DFT results

formula	space group	case	method	position of the A absorption band of Bi³⁺ [eV]
Cs2HfO3	Cmcm	-	r2SCAN with spin-orbit coupling, ΔSCF scaled to measurement	3.00
La3GaO6 (lanthanum gallium oxide)	R-3, rhombohedral	ion: Bi3+, site: La1	r2SCAN with spin-orbit coupling, ΔSCF scaled to measurement	2.88